Simulation summary

DFT-r2SCAN gives a vanadium dopant on a copper site in cuprite Cu2O a net atomic charge of V from Bader analysis, defect charge state +2 of 1.44 e, a net atomic charge of V from Bader analysis, defect charge state +1 of 1.27 e and a net atomic charge of V from Bader analysis, defect charge state -1 of 1.26 e.
DFT-r2SCAN gives a vanadium dopant on a niobium site in ferroelectric LiNbO3 a net atomic charge of V from Bader analysis, defect charge state +4 of 2.30 e, a net atomic charge of V from Bader analysis, defect charge state +3 of 2.31 e, a net atomic charge of V from Bader analysis, defect charge state +2 of 2.33 e, a net atomic charge of V from Bader analysis, defect charge state 0 of 2.35 e, a net atomic charge of V from Bader analysis, defect charge state -1 of 2.21 e and a net atomic charge of V from Bader analysis, defect charge state -2 of 2.00 e.